Simulation summary

According to r²SCAN+rVV10 with HSE06 band edges, magnesium substituting for beryllium (Mg_Be) in alpha-BeI2 (Ibam) (reservoirs: phases into which the host would decompose) has a ΔHf (EF = E_VBM + Eg/2) of 0.42 eV.

According to r²SCAN+rVV10 with HSE06 band edges, a cadmium vacancy (V_Cd) in tetragonal Cd2TeSe (I-42d) (at the defect's most favorable μ limit) has a ΔHf (EF = E_VBM + Eg/2) of 1.67 eV.

At the r²SCAN with HSE06 band edges level, nitrogen substituting for oxygen (N_O) in orthorhombic Zn2BeO3 (Imm2) (4d (0, 0.15, 0.21), growth limit minimizing the defect's ΔHf) shows a ΔHf (EF = E_VBM + Eg/2) of 2.55 eV.

At the r²SCAN with HSE06 band edges level, O vacancy in A-type Y2O3 (P-3m1) (site 1a at 0 0 0, in the growth that favours it most) (remark: further charges may be stable) shows a ΔHf (EF = E_VBM + Eg/2) of -2.55 eV.